Simulation summary

Compound	Symmetry	System	Method	Result
GaNi4Ca	Cmmm, No. 65	-	DFT-r2SCAN	net magnetization 0.00 μ_B/atom
Mn8Ge	I4/mmm	-	DFT-r2SCAN	cell volume per atom 14.3 Å^3/atom
LiBa2OsO6	Fm-3m	neutral O vacancy, O-rich	r²SCAN+U	formation energy 1.92 eV
Ni12Zn6GdNaO32	Cm, No. 8	-	r²SCAN+U	crystal density 5.73 g/cm3; decomposition energy (negative if stable) 104 meV atom⁻¹
thoreaulite (Ta2SnO6)	-	N_O center	r²SCAN, against HSE06's band edges	acceptor level above the VBM 0.78 eV; depth of the deepest energy level introduced by nitrogen 0.78 eV
La3YS6	P21/m	start: r²SCAN	G₀W₀@r²SCAN	lowest direct QP gap from one-shot GW starting from r2SCAN 1.99 eV; minimum direct gap minus fundamental gap from G0W0 on top of r2SCAN 0.00 eV
TaWB2	P21/m	(10-1) surface	DFT-r2SCAN	surface energy γ 3.37 J/m^2
Nb2Si2AsP(001) surface	Pmma, No. 51	slab: large	the study of adsorption in BEEF-vdW (on RPBE's structures)	σ_BEEF-vdW(ΔE_ads(H)) 0.06 eV
Lu3Ru4Ge13	Pm-3n	(210) surface	DFT-r2SCAN	surface energy γ 1.11 J/m^2
BiLi3O4(001) surface	P4_2/mnm, No. 136	-	r²SCAN+rVV10	surface energy γ 0.95 J/m^2
Cd2Ga2S5	C2	-	DFT-r2SCAN	crystal density 4.12 g/cm3; decomposition energy (negative if stable) 20 meV atom⁻¹; cohesive energy E_c 3.31 eV atom⁻¹
SrThB2O6	Pmn2_1, No. 31	-	HSE06, of the electrons alone, at long wavelengths	optical anisotropy Δn 0.119; refractive index (RI) 1.798